Calculated properties

| Crystal | Space group | Method | Calculated bandgap energy [eV] |
|---|---|---|---|
| Fe5Co3 | C2 | DFT-r2SCAN | 0.00 |